Computed values

Compound & Symmetry & Case & Method & Energy in PBEsol above the mixture of its competing phases [meV per atom] \\
\hline
FeNi2P2 & P-4m2 & compare: mixture & PBEsol against the same mixture & 98 \\